Within GGA-PBEsol, a (100)-oriented In₃As₂Sb surface (I4̄m2, No. 119) (6.6 Å film) is found to have an EA of 4.55 eV.
TaHfSi (Ima2, No. 46) was studied in r²SCAN, where its density of states within about 0.2 eV of the Fermi energy equals 0.491 states/eV per atom.
Within r²SCAN, Mo₂BiAgO₈ (I4̄, No. 82) is found to have a me* of 1.57 mₑ.
Within LAK, the (111) surface of K2S (Fm-3m) (4.3 Å film) is found to have an ionization potential (IP) of 3.31 eV.